Computed values

compound & space group & case & functional & volume [Å³ per atom] \\
\hline
stannite-type Cu2CdSnTe4 & - & - & vdW-DF2 & 34.4 \\
Tl3VO4 & Imm2 & - & HSE06 & 20.7 \\
Zr4CN & Cmmm & - & r2SCAN & 16.6 \\
Ga3AlN2P2 & Cmm2 & - & LDA & 14.9 \\
LiGaSeS & I2_12_12_1 & under biaxial strain of -1.5% in the (001) plane & PBEsol & 21.0 \\
ZnSn & C2/m & - & TM & 20.6 \\
ordered PbSe0.5Te0.5 & R-3m & under biaxial strain of +1.5% in the (0001) plane & PBEsol & 31.2 \\
Na2PbGeSe4 & Cm & - & PBEsol & 24.4 \\